DFT results

At the r2SCAN on HSE06 geometries level, Au on Si's site next to Ge on Si's site in diamond cubic Si (space group Fd-3m) (charge 0, spin 3/2, about C3v symmetry, nucleus: Si with 4 Si at 2.35 to 2.36 Å, 6.02 Å from the atom with the most spin, mean of 3 alike) (remark: the ground state is unsure) shows a Voronoi spin population of the atom of 0.034 electrons.

At the r2SCAN on HSE06 geometries level, Mn on La's site in hexagonal La2O3 (space group P-3m1) (charge -1, spin 5/2, about C3v symmetry, nucleus: La with 7 O at 2.33 to 2.79 Å, 3.42 Å from the atom with the most spin, mean of 3 alike) shows a Voronoi spin population of the atom of 0.002 electrons.

According to DD-PBE0 on HSE06 geometries, Be_Si-Ti_Si in 4H-silicon carbide (space group P63mc, No. 186) (4H polytype, charge 0, spin 1, on the hexagonal site of Si and the quasi-cubic site of Si, about Cs symmetry, nucleus: Si with 4 C at 1.86 to 1.90 Å, 1.86 Å from the atom with the most spin, mean of 2 alike) has a Voronoi spin population of the atom of 0.001 electrons.

According to r2SCAN on HSE06 geometries, Y_Hf-Zr_Hf in orthorhombic hafnia (HfO2) (space group Pca21, No. 29) (charge +1, spin 1, about C1 symmetry, nucleus: Hf with 7 O at 2.02 to 2.18 Å, 2.18 Å from the atom with the most spin) (remark: the electron may be partly the host's own) has a Voronoi spin population of the atom of -0.021 electrons.

At the r2SCAN on HSE06 geometries level, Ga_As-Ga_As in cubic gallium(III) arsenide (charge 0, spin 1, about Cs symmetry, nucleus: Ga with 4 Ga at 2.40 to 2.57 Å, part of the defect and with the most spin, mean of 2 alike) (remark: the ground state is unsure) shows a Voronoi spin population of the atom of 0.232 electrons.

According to DD-PBE0 on HSE06 geometries, Si on Hf's site next to a vacancy of Hf in HfSiO4 (space group I41/amd) (charge 0, spin 1, about C1 symmetry, nucleus: Si with 4 O at 1.60 to 1.70 Å, 4.42 Å from the atom with the most spin) has a Voronoi spin population of the atom of -0.005 electrons.

According to r2SCAN on HSE06 geometries, the point defect Sb_Y in bixbyite yttria (charge +1, spin 1/2, on the Y site with 6 O at a mean 2.28 Å, about C3 symmetry, nucleus: Y with 6 O at 2.23 to 2.40 Å, 3.52 Å from the atom with the most spin, mean of 3 alike) (remark: this charge is never the stable one) has a Voronoi spin population of the atom of 0.006 electrons.

According to HSE06, Mg on Al's site next to a vacancy of N in wurtzite AlN (space group P63mc) (charge -1, spin 1/2, about Cs symmetry, nucleus: Al with 4 N at 1.88 to 1.89 Å, 3.04 Å from the atom with the most spin) has a Voronoi spin population of the atom of 0.009 electrons, a N_s↑ − N_s↓ in the atom's PAW sphere of 0.002 electrons, a p-projected spin magnetization within the atom's PAW sphere of 0.003 electrons and a d-projected spin magnetization within the atom's PAW sphere of 0.001 electrons.

According to PBEsol on HSE06 geometries, Cl_O-V_O in m-zirconium dioxide (charge +2, spin 1/2, on the O site with 3 Zr at a mean 2.09 Å and the O site with 3 Zr at a mean 2.09 Å, about C1 symmetry, nucleus: Zr with 6 O at 2.03 to 2.28 Å, 3.48 Å from the atom with the most spin) has a Voronoi spin population of the atom of 0.217 electrons.

According to r2SCAN on HSE06 geometries, Re on C's site in C (space group Fd-3m) (charge 0, spin 1/2, about D2d symmetry, nucleus: C with 4 C at 1.52 to 1.54 Å, 5.06 Å from the atom with the most spin, mean of 4 alike) has a Voronoi spin population of the atom of 0.002 electrons.

According to DD-PBE0 on HSE06 geometries, O_P-Zn_Ga in zincblende gallium(III) phosphide (charge -1, spin 1/2, about Cs symmetry, nucleus: P with 4 Ga at 2.35 to 2.38 Å, 2.38 Å from the atom with the most spin, mean of 2 alike) (remark: this charge is never the stable one) has a Voronoi spin population of the atom of 0.059 electrons.

At the HSE06 level, a vanadium dopant on an In site in bixbyite indium(III) oxide (space group Ia-3, No. 206) (charge +1, spin 1/2, on the In site with 6 O at a mean 2.19 Å, about C2 symmetry, nucleus: V with 6 O at 1.88 to 2.19 Å, part of the defect and with the most spin) shows a Voronoi spin population of the atom of 1.005 electrons, a N_s↑ − N_s↓ in the atom's PAW sphere of 0.007 electrons, a p-projected spin magnetization within the atom's PAW sphere of 0.008 electrons and a d-projected spin magnetization within the atom's PAW sphere of 0.983 electrons.

According to HSE06, F on O's site next to Y on Hf's site in HfZrO4 (space group Pc) (polar orthorhombic phase, Hf and Zr in alternate (001) planes, charge -1, spin 1/2, on the O site with 1 Hf and 2 Zr at a mean 2.11 Å, about C1 symmetry, nucleus: Y with 7 O at 2.15 to 3.00 Å and 1 F at 2.32 Å, part of the defect, 3.9 Å from the atom with the most spin) (remark: this charge is never the stable one) has a Voronoi spin population of the atom of 0.001 electrons and a d-projected spin magnetization within the atom's PAW sphere of 0.001 electrons.

According to DD-PBE0 on HSE06 geometries, Bi on Si's site in Si2N2O (space group Cmc21) (charge 0, spin 1/2, about C1 symmetry, nucleus: Si with 1 O at 1.63 Å and 3 N at 1.72 to 1.73 Å, 1.63 Å from the atom with the most spin) has a Voronoi spin population of the atom of -0.004 electrons.

At the HSE06 level, Li on Ga's site next to P on N's site in wurtzite GaN (space group P63mc) (charge +1, spin 1/2, about C1 symmetry, nucleus: P with 1 N at 1.75 Å, 1 Li at 2.28 Å and 2 Ga at 2.32 to 2.33 Å, part of the defect and with the most spin) (remark: this charge is never the stable one) shows a Voronoi spin population of the atom of 0.470 electrons, a N_s↑ − N_s↓ in the atom's PAW sphere of 0.019 electrons, a p-projected spin magnetization within the atom's PAW sphere of 0.276 electrons and a d-projected spin magnetization within the atom's PAW sphere of 0.006 electrons.

At the DD-PBE0 on HSE06 geometries level, Ag on Si's site in zinc-blende SiGe (space group F-43m) (an ordered alloy, charge 0, spin 1/2, about Cs symmetry, nucleus: Ge with 3 Si at 2.36 to 2.38 Å and 1 Ag at 2.47 Å, 4.09 Å from the atom with the most spin) (remark: not the lowest state that a search found; not HSE06's ground state; may be spin-contaminated; sensitive to the k-mesh) shows a Voronoi spin population of the atom of 0.110 electrons.

According to r2SCAN on HSE06 geometries, F_O-N_O in rocksalt magnesia (charge +1, spin 1/2, about C2 symmetry, nucleus: O with 6 Mg at 2.09 to 2.11 Å, 3.02 Å from the atom with the most spin, mean of 2 alike) has a Voronoi spin population of the atom of 0.008 electrons.

At the DD-PBE0 on HSE06 geometries level, Ge_Si-Hf_Si in alpha-quartz silicon dioxide (space group P3221, No. 154) (charge -1, spin 1/2, about C1 symmetry, nucleus: Hf with 5 O at 1.92 to 2.55 Å, part of the defect, 3.14 Å from the atom with the most spin) (remark: a lower, rearranged state exists) shows a Voronoi spin population of the atom of 0.001 electrons.

According to r2SCAN on HSE06 geometries, the point defect Tc_Si in beta-silicon nitride (charge +1, spin 1, about Cs symmetry, nucleus: Si with 4 N at 1.72 to 1.75 Å, 3.09 Å from the atom with the most spin, mean of 2 alike) has a Voronoi spin population of the atom of 0.011 electrons.

According to PBEsol on HSE06 geometries, S_Ge-Si_Ge in diamond-cubic germanium (at the measured lattice, charge +1, spin 1/2, about Cs symmetry, nucleus: Ge with 4 Ge at 2.42 to 2.44 Å, 2.42 Å from the atom with the most spin) has a Voronoi spin population of the atom of 0.028 electrons.

According to r2SCAN on HSE06 geometries, Ga on Al's site next to Y on Al's site in α-Al2O3 (space group R-3c) (charge -1, spin 1/2, about C1 symmetry, nucleus: Ga with 4 O at 1.88 to 2.23 Å, part of the defect and with the most spin) (remark: this charge is never the stable one) has a Voronoi spin population of the atom of 0.411 electrons.

At the DD-PBE0 on HSE06 geometries level, Cr on Ti's site in rutile TiO2 (space group P42/mnm) (charge +1, spin 1/2, about C1 symmetry, nucleus: Cr with 6 O at 1.62 to 2.25 Å, part of the defect and with the most spin) shows a Voronoi spin population of the atom of 1.081 electrons.

According to r2SCAN on HSE06 geometries, C_N-Mg_B in h-boron nitride (at the measured lattice, charge +1, spin 1/2, about Cs symmetry, nucleus: C with 2 B at 1.49 Å and 1 Mg at 2.10 Å, part of the defect, 2.69 Å from the atom with the most spin) has a Voronoi spin population of the atom of -0.090 electrons.

At the r2SCAN on HSE06 geometries level, Hg on Ge's site in rutile GeO2 (space group P42/mnm) (charge -1, spin 1/2, about D2h symmetry, nucleus: Hg with 6 O at 2.09 to 2.15 Å, part of the defect and with the most spin) shows a Voronoi spin population of the atom of 0.297 electrons.